Calculated properties

KSrCaBiO$_5$ (space group No. 44) by mBEEF (remark: doubtful: it includes the strain energy of another functional's geometry) → E$_{mix}$ (ref. KSr$_2$BiO$_5$ and KCa$_2$BiO$_5$, both Immm) 6.529 meV atom⁻¹